Calculated properties

harmonic transition-state theory on rev-vdW-DF2 gives Zn(C2H5)2F* + MoF4* → Mo(C2H5)F4* + Zn(C2H5)F* on Mo(110) (remark: this method missed its lab check on barriers; the barrier may be far too high, as the path may not begin at the reactant's lowest pose; only an estimate, as no saddle converged) a lg(k_rev/s⁻¹) at 300 °C, site-normalised, unit coverages of 4.2.